Sc₅YSe₃S₃ [Cm, monoclinic] by DFT (PBEsol) => atomic volume 19 Å3/atom
LiAgSrSi₂ [I4̄m2, tetragonal], constrained to the SrAgCuSi₂ lattice by r2SCAN meta-GGA => resistivity ρ at 300 K 16 micro-ohm cm
NbBe₅O₆ [C2/m, monoclinic] by r2SCAN meta-GGA => average Be-site bond length (6 nearest neighbors) 1.953 Å
antiperovskite InY₃C by DFT (PBEsol) => calculated Eg 0.0 eV
HgCd₄S₅ [R3m, rhombohedral] by PET-OMat-S (machine-learned potential) => bulk modulus B 53 GPa
BiSnIn₂Au [P3m1, trigonal] by MACE-MPA-0 (machine-learned potential) => C44 15.84 GPa, ν (Hill average) 0.386, longitudinal wave speed cL in a polycrystal 2.561 km s⁻¹, polycrystalline shear wave velocity 1.103 km s⁻¹, Debye temperature from elastic constants 121.7 K
zinc-blende InSb [F4̄3m, cubic], under uniaxial strain of +1% in the [110] direction by PET-OMAD-S+D3(BJ) (machine-learned potential) => frequency of the lowest Γ-point optical mode (negative values denote imaginary frequencies) 181.4 1/cm, lattice thermal conductivity at 300 K, averaged over x, y and z 12.95 W/m·K, lattice thermal conductivity (κxx + κyy + κzz)/3 at 300 K with one isotope per element 13.03 W/m·K; vs measured: unstrained InSb (F-43m): thermal conductivity 0.17 W/(cm K), or 17 W/(m K) (273 K)
GaPtZrLi [F4̄3m, cubic], (001) biaxial strain, ε = +1.5% by HSE06 hybrid DFT => calculated Eg 1.7 eV
InAl6P6As [R3m], on the lattice of GaAl6P6As by DFT (PBEsol) => frequency of the lowest Γ-point optical mode (negative values denote imaginary frequencies) 39.62 1/cm
GaSc₂YN₄ [Cmmm, orthorhombic], (001) biaxial strain, ε = -2.4% by HSE06 hybrid DFT => calculated Eg 1.4 eV
Zn₅S₃SeTe [R3m, rhombohedral] by r2SCAN meta-GGA => ΔHf -0.8 eV/atom
YLu3Co4 [Cm] by r2SCAN meta-GGA => ΔHf -0.1 eV/atom